{"formula": "Cu6Pb", "sg": "R-3m, no. 166", "xc": "PET-MAD-S 1.6 (machine-learned potential)", "ΔE_f [eV per atom]": 0.16}
{"formula": "BaMn2Sn2", "sg": "I4/mmm", "xc": "r²SCAN-L", "remark": "doubtful: it includes the strain energy of another functional's geometry", "ΔE_f [eV per atom]": -0.36}
{"formula": "NiCoSe3", "sg": "Cmc21", "xc": "PET-OMat-S (machine-learned potential)", "ΔE_f [eV per atom]": -0.24}
{"formula": "ordered In0.875Al0.125As", "sg": "Pmmm, no. 47", "xc": "GGA-PBEsol", "ΔE_f [eV per atom]": -0.07}
{"formula": "AuSi", "sg": "P63/mmc, no. 194", "xc": "r²SCAN", "ΔE_f [eV per atom]": 0.21}
{"formula": "Mo4Mn5CrFe2", "sg": "C2/m, no. 12", "xc": "r²SCAN", "remark": "doubtful: a missing or small moment may come from starting with too little spin, or none", "ΔE_f [eV per atom]": 0.28}
{"formula": "HfNi2As2", "sg": "I4/mmm, no. 139", "xc": "rSCAN", "remark": "doubtful: it includes the strain energy of another functional's geometry", "ΔE_f [eV per atom]": -0.46}
{"formula": "Mg2As2O7", "sg": "P-1, no. 2", "xc": "GGA-PBEsol", "ΔE_f [eV per atom]": -1.94}
{"formula": "Ta4W3Ru", "sg": "C2/m", "xc": "BLYP", "remark": "doubtful: it includes the strain energy of another functional's geometry", "ΔE_f [eV per atom]": -0.19}
{"formula": "Ta5W4Mo", "sg": "P4/mmm", "xc": "PET-OMat-S (machine-learned potential)", "ΔE_f [eV per atom]": -0.11}
{"formula": "CrIr", "sg": "P4/mmm, no. 123", "xc": "PET-OMat-S (machine-learned potential)", "ΔE_f [eV per atom]": -0.19}
{"formula": "Sc2FeAl4Sn2", "sg": "I4/mmm, no. 139", "xc": "MS-PBEl", "ΔE_f [eV per atom]": -0.44}
{"formula": "PtCuPTe2", "sg": "Cmc21, no. 36", "xc": "MACE-MPA-0 (machine-learned potential)", "ΔE_f [eV per atom]": -0.24}
{"formula": "ZrTaSiSn", "sg": "P3m1, no. 156", "xc": "PET-MAD-S 1.6 (machine-learned potential)", "ΔE_f [eV per atom]": -0.36}
{"formula": "stishovite (SiO2)", "sg": "P42/mnm", "xc": "HSE06", "ΔE_f [eV per atom]": -2.76, "experiment": "formation enthalpy = -874.4 kJ/mol (stishovite, 298 K)"}
{"formula": "Nb2Se5", "sg": "Pmma, no. 51", "xc": "LDA", "remark": "doubtful: it includes the strain energy of another functional's geometry", "ΔE_f [eV per atom]": -0.36}